{"compound": "WSSe", "space_group": "P3m1, trigonal", "method": "GFN1-xTB (tight binding)", "volume [Å³/atom]": 17.9}
{"compound": "CuPbO₂", "space_group": "P4mm, tetragonal", "method": "vdW-DF-cx", "remark": "doubtful: it relaxed to a cell whose proportions differ from the given one's by over 8%", "lowest Γ-point phonon frequency excluding acoustic modes (imaginary reported as negative) [cm⁻¹]": 51.80}
{"compound": "Co₂WReO₈", "space_group": "P2, monoclinic", "method": "SevenNet-l3i5 (machine-learned potential)", "lowest Γ-point phonon frequency excluding acoustic modes (imaginary reported as negative) [cm⁻¹]": 36.11}
{"compound": "C", "space_group": "Fd-3m", "system": "+3% biaxial strain in the (001) plane", "method": "AIREBO (force field)", "lowest Γ-point phonon frequency excluding acoustic modes (imaginary reported as negative) [cm⁻¹]": 1448}